Gd on Al's site in Al7BN8 (space group Cm) (an ordered alloy, on the 4b site with 4 N neighbours at a mean 1.90 Å, with the pure elements as reservoirs) was studied in rev-vdW-DF2 with HSE06 band edges (remark: not converged with the cell's size; the guest's 4f shell is frozen; not checked against measurements), where its formation energy with the Fermi level at midgap equals 2.03 eV and its equilibrium charge state for a mid-gap Fermi level equals 0.00 e.